Simulation summary

ωB97X-D3(BJ) run on gas-phase abstraction WH2Cp2 + F → WHCp2 + HF finished: r(W–H) of the reacting bond in the first reactant = 1.70 Å, Mayer bond index for the W-H bond that reacts in the first reactant = 0.90, W partial charge in the first reactant (Hirshfeld scheme) = 0.17 e